Simulation summary

| Formula | Space group | Theory | Remark | Result |
|---|---|---|---|---|
| Br4 H2 Ra1 | Fdd2, #43 | r2SCAN+rVV10 | - | calculated lowest direct bandgap 4.55 eV; calculated E_gap with SO coupling 4.48 eV |
| La2 O4 Pr2 Se3 | Amm2, #38 | hybrid DFT (HSE06) | 4f levels left out | calculated lowest direct bandgap 2.30 eV |
| Bi1 Mg1 O3 | P21/c, #14 | GW (G0W0@r2SCAN) | - | calculated lowest direct bandgap 3.03 eV; quasiparticle weight at the valence band maximum 0.74; QP renormalization factor Z_CBM 0.77; calculated E_gap with SO coupling 2.50 eV; calculated spin-orbit-corrected direct band-gap energy 2.94 eV |
| K(NH3)OH | C2/m | hybrid DFT (HSE06) | - | calculated lowest direct bandgap 5.73 eV; calculated E_gap with SO coupling 5.66 eV |
| Ag2CdSiTeS3 | Cm | hybrid DFT (HSE06) | - | calculated lowest direct bandgap 1.71 eV; calculated E_gap with SO coupling 1.49 eV; calculated spin-orbit-corrected direct band-gap energy 1.68 eV |
| Ac1 Cu1 O6 Te1 | P312, #149 | hybrid DFT (HSE06) | - | calculated lowest direct bandgap 2.94 eV; calculated E_gap with SO coupling 2.82 eV |
| Sc3SBr4Cl3 | P3m1 | hybrid DFT (HSE06) | - | calculated lowest direct bandgap 3.84 eV; calculated E_gap with SO coupling 3.70 eV; calculated spin-orbit-corrected direct band-gap energy 3.70 eV |
| Fe1 Li1 Na3 O6 Zn1 | C2, #5 | r2SCAN+U | - | calculated lowest direct bandgap 0.43 eV |
| Bi1 F5 Ni1 | C2/c, #15 | hybrid DFT (HSE06) | - | calculated lowest direct bandgap 5.50 eV; calculated E_gap with SO coupling 4.92 eV |
| Na3Cu2SbO6 | C2/m | hybrid DFT (HSE06) | - | calculated lowest direct bandgap 3.97 eV; calculated E_gap with SO coupling 3.88 eV |
| Ti2Pd2InSb | I-42d | DFT (r2SCAN) | - | calculated lowest direct bandgap 0.55 eV; calculated E_gap with SO coupling 0.52 eV |
| Al2 Mg1 S6 Te1 | C2/c, #15 | hybrid DFT (HSE06) | - | calculated lowest direct bandgap 2.46 eV; calculated E_gap with SO coupling 2.29 eV; calculated spin-orbit-corrected direct band-gap energy 2.40 eV |
| Br8 Np1 Rb1 Sn2 | P2/m, #10 | r2SCAN+U | - | calculated lowest direct bandgap 2.31 eV; calculated E_gap with SO coupling 1.93 eV |
| Ag1 Br6 K1 Tc1 | P-31c, #163 | hybrid DFT (HSE06) | - | calculated lowest direct bandgap 2.21 eV |
| hexagonal perovskite BaNiO3 | - | GW (G0W0@r2SCAN) | - | calculated lowest direct bandgap 2.97 eV; quasiparticle weight at the valence band maximum 0.69; QP renormalization factor Z_CBM 0.70; calculated E_gap with SO coupling 2.87 eV; calculated spin-orbit-corrected direct band-gap energy 2.94 eV |
| Ba2 Bi2 Se1 Sr2 | I4/mmm, #139 | r2SCAN+rVV10 | - | calculated lowest direct bandgap 0.93 eV; calculated E_gap with SO coupling 0.39 eV |